First-principles data

Compound & Symmetry & Method & Harmonic mean of the directional hole effective masses [m0] \\
\hline
carbon diselenide (CSe$_2$) & Pbcn, No. 60 & r²SCAN+rVV10 & 0.809 \\